isolated neutral Y–Sn atom pair, for the lowest state found, signed by the polarity of the tin end / scalar-relativistic r2SCAN / dipole moment at a separation of 1.3 Å: -6.67 D / dipole moment at a separation of 1.4 Å: -6.40 D / dipole moment at a separation of 1.5 Å: -2.70 D / dipole moment at a separation of 1.6 Å: -2.58 D / dipole moment at a separation of 1.8 Å: -2.21 D / dipole moment at a separation of 2 Å: -2.80 D
single Au adatom on Au(111) at +1.5% biaxial strain / transition-state theory on r2SCAN+rVV10 (remark: not checked against measurements; only a scale, as the barrier is under 3 kT) / hopping rate per path in the easiest direction at 400 °C: 1.2e+11 s⁻¹
amorphous SiO2 surface with Si-CH3 species at an areal density of 4.1 nm⁻², surface Si atom (bonded to 4 O, and to O of the adsorbate; 3.2 Å below the adsorbate-free surface's top heavy atom) beside intact adsorbed AlMe2(OiPr), θ = 0.69 nm⁻² / HSE06 ΔSCF on r2SCAN+rVV10 geometries (remark: its lab check passed, but had no case like this; one small patch, and a learned potential made the glass) / EB(Si 2p3/2) (adsorbate-free surface E_vac = 0, calibrated to one experimental line): 108.43 eV / binding energy offset of the silicon 2p3/2 photoemission peak from the substrate's own peak: 0.32 eV
amorphous In-Ga-Zn oxide (In:Ga:Zn = 1:1:2), O atom (bonded to 4 Zn at 1.92 to 2.09 Å), defect-free, quenched sample 2 / LAK on r2SCAN geometries (remark: such values missed their lab check; a learned potential made the glass) / ¹⁷O QCC (C_Q): 2.24 MHz
clean (0001) surface of ruthenium, tricarbonyl(2,3-dimethylbutadiene)ruthenium adsorbed on a full inhibitor layer of butylphosphonic acid (bound by BuPO3H2 → PC4H10O3* + ½ H2; 5.7 per nm²), 1.57 nm² periodic slab, gas held at 10 Pa / transition-state theory on rev-vdW-DF2//r2SCAN+rVV10 (remark: not checked against measurements; the reference layer relaxed to a lower form; with estimated vibrations) / log10 θeq of the intact molecule at 250 °C, neglecting reactions: -10.1
non-crystalline InGaZnO4 formed by cooling at 270 kelvin per picosecond, Zn atom (bonded to 3 O; to 4 O without the defect; 3.73 Å from the defect) at an O vacancy (charge +2; the missing O was bonded to 1 In, 1 Ga and 1 Zn; nearest metals Zn at 2.1 Å, In at 2.5 Å, Ga at 3.0 Å, Ga at 3.1 Å and Ga at 3.5 Å) / LAK on r2SCAN geometries (remark: such values missed their lab check; a learned potential made the glass) / ⁶⁷Zn quadrupolar coupling constant C_Q: 43.3 MHz
gas-phase dissociative ionization e⁻ + InMeF(dmp) → InF(dmp)⁺ + CH3 + 2 e⁻, dmp: 3-dimethylaminopropyl / B2GP-PLYP-D3(BJ)//ωB97X-D3(BJ) (remark: not checked against measurements) / thermodynamic threshold (T = 0 K): 8.64 eV
Si at the Σ9 (221)[1-10] symmetric tilt grain boundary in fcc Rh, most stable interstitial site, one solute atom per 0.87 nm² / r²SCAN (remark: this method missed its lab check) / energy change on moving the solute from a substitutional site in bulk Rh to the segregation site: -0.52 eV
F-43m SiGe host with bismuth incorporated at 0.926% of the silicon lattice positions (2.2×10²⁰ cm⁻³), ordered alloy, periodically repeated neutral dopants, lattice constants fixed at the undoped r2SCAN values, no SOC / LAK on r2SCAN geometries (remark: not checked against measurements) / VBM energy of the doped crystal relative to the pristine VBM, after alignment at the host cores: -0.008 eV / valence-band-edge spectral weight after doping: 100 % / proportion of the VBM wavefunction residing on Bi: 0.7 % / doping-induced conduction band edge shift (aligned at the host cores): -0.031 eV / retained spectral weight at the conduction band minimum (CBM): 95 % / Bi character of the CBM: 2.7 %
wurtzite GaN (space group P63mc), F on N's site next to O on N's site, in its lowest form at each charge / r²SCAN (remark: the pair may not be bound; not checked against measurements) / V_rel (q = +3, EF = VBM): 9.3 Å3 / relaxation volume for q = +3, EF at the CBM: 26.4 Å3 / linear strain dependence of the formation energy under in-plane biaxial tension on (001), defect charge +3, Fermi level pinned at the valence band edge: -273 meV/% / strain derivative of the defect formation energy for uniaxial stress along [100] (tensile strain positive), charge state +3, EF at the VBM, minimum over defect orientations: -95 meV/% / maximum strain derivative of the defect formation energy over orientations, uniaxial tension along [100], charge state +3, Fermi level at the VBM: -90 meV/%
gaseous ZrOBr2, name: dibromooxozirconium / B2GP-PLYP-D3(BJ)//ωB97X-D3(BJ) (remark: not checked against measurements; an electronic state is unsure) / vertical ionization energy: 11.34 eV
elementary step AlClI* + * → AlCl* + I* on θ-CuAl2(001) with Al termination / r2SCAN+rVV10//rev-vdW-DF2 (remark: the same calculation in rev-vdW-DF2 missed its lab check; the saddle has no imaginary mode on a rigid slab) / transition-state energy relative to the adsorbed reactant: 0.49 eV